Computed values

PBEsol ΔSCF on r2SCAN+rVV10 geometries gives an N atom (in a molecule with no bond to the surface; bonded to 2 C and Hf; one of 3 alike) of intact adsorbed HfCp(NMe2)3 on amorphous SiO2 with 4.1 Si-CH3 groups/nm² (0.69 nm⁻² coverage) (remark: not checked against measurements; one small patch, and a learned potential made the glass) a N 1s binding energy shift vs. N bound to 2 C and Hf in HfCp(NMe2)3 vapor of -0.88 eV. PBEsol ΔSCF on r2SCAN+rVV10 geometries predicts that an N atom (in C6H23HfN6Ti; bonded to 2 H and Hf; accepting an H bond from N) of the adsorbed product of the step Hf-N-H* + Ti(NMe2)4 → Hf-N-Ti(NMe2)3* + HNMe2 (earlier: HfCl4 binds at N-H and loses Cl as HCl, then NH3 replaces the grafted group's Cl with NH2, releasing HCl (three times)) on (0001) surface of β-Si3N4 with NH2 and NH coverages of 6.0 and 6.0 nm⁻² (0.67 nm⁻² coverage) (remark: not checked against measurements; the product may have lower forms) has a N 1s chemical shift referenced to the nitrogen atom bonded to 3 H in the free NH3 molecule of -4.57 eV.